Simulation summary

[HSE06 on r2SCAN geometries] Ge (Fd-3m) with In on 3.12% of the Ge sites (1.4×10²¹ cm⁻³), periodic array of neutral dopants, at the undoped r2SCAN lattice, no spin-orbit coupling, conduction band edge taken at L (remark: not checked against measurements): number of valence-band holes per acceptor = 1
[harmonic transition-state theory on optB88-vdW//rev-vdW-DF2] C2H6(ads) → 2 CH3(ads) on RuAl(100) with Al termination (remark: the same calculation in rev-vdW-DF2 missed its lab check on barriers): log10 of the forward rate constant in s⁻¹ at 200 °C = -11.3, log10 of the forward rate constant in s⁻¹ at 300 °C = -7.0, log10 of the forward rate constant in s⁻¹ at 400 °C = -4.0, log10 of the reverse rate coefficient in s⁻¹ per surface site at 300 °C, for unit coverages of the reacting species = -11.3, log₁₀ of the surface reaction probability per collision from the gas phase at 300 °C = -18.7
[r2SCAN+rVV10] amorphous SiO2 surface bearing 4.1 OH groups per nm², (cyclopentadienyl)tris(dimethylamido)hafnium adsorbed on a full inhibitor layer of (dimethylamino)trimethylsilane (bound by SiMe3(NMe2) + H* → SiC3H9* + C2H7N; 2.8 per nm²), surface cell area 1.45 nm² (remark: not checked against measurements; one patch of a glass that a learned potential made; the slab has a lower form): molecular ΔE_ads (negative for binding) = -0.64 eV
[ωB97X-D3(BJ)] gaseous AlHI2: permanent dipole moment = 0.61 D